Y$_{5}$PdIn$_{4}$ in No. 123; r²SCAN; electronic density of states at the Fermi level N(E$_{F}$): 0.54 per eV per atom
Zr$_{2}$VNi$_{9}$ in No. 123; r²SCAN; 4d orbital population per Zr atom (occupied states): 3.3; centre of gravity of the occupied Zr 4d states with respect to the Fermi energy: -3.67 eV; 3d orbital population per V atom (occupied states): 3.9; centre of gravity of the occupied V 3d states with respect to the Fermi energy: -2.63 eV; 3d orbital population per Ni atom (occupied states): 8.8; centre of gravity of the occupied Ni 3d states with respect to the Fermi energy: -2.52 eV
KZn2AsH2 in P21/m; r2SCAN with spin–orbit coupling; spin-orbit-induced spin splitting in the valence band: 0.00 meV; valence-band linear Rashba/Dresselhaus spin-splitting coefficient: 0.00 eV Å; energy separation of the spin-split conduction bands: 0.00 meV; k-linear conduction-band spin-splitting coefficient: 0.00 eV Å
K$_{2}$CdTl$_{3}$ in No. 8; r²SCAN; real part ε$_{1}$ of the complex permittivity for 633 nm light: 5.1; imaginary part of the dielectric function at 633 nm: 17
NbVMo in No. 74; r²SCAN; EFG tensor eigenvalue V$_{zz}$ for Nb: -0.35 ×10²¹ V/m²; asymmetry parameter η of the Nb EFG tensor: 0.82; magnitude of C$_{Q}$(Nb): 2.73 MHz; maximum niobium nuclear quadrupole resonance (NQR) frequency: 0.430 MHz; EFG tensor eigenvalue V$_{zz}$ for V: 0.73 ×10²¹ V/m²; asymmetry parameter η of the V EFG tensor: 0.67
NaBiB$_{2}$O$_{5}$ in No. 5; r²SCAN; DOS effective mass m$_{d}$* of the conduction band: 1.7 m0; effective density of states for electrons at room temperature: 5.4e+19 cm^-3; energy difference between the first and second conduction bands: 0.99 eV; valence-band hole effective mass: 4.5 m0; hole DOS mass m$_{dh}$: 6.3 m0; valence band effective density of states N$_{v}$ at room temperature: 3.9e+20 cm^-3
Fe$_{4}$Ir$_{2}$AlSi in No. 115; r²SCAN; electronic density of states N(E$_{F}$) with SO coupling: 0.51 per eV per atom; atomisation energy per atom including spin-orbit effects: 5.33 eV/atom
langasite-type La$_{3}$Ga$_{5}$HfO$_{14}$; r²SCAN; bulk modulus divided by modulus of rigidity: 2.79; longitudinal elastic wave velocity (v$_{l}$): 5.64 km/s; transverse sound velocity: 2.78 km/s; average speed of sound: 3.12 km/s; characteristic Debye temperature Θ: 391 K; minimum lattice thermal conductivity: 1.1 W/m-K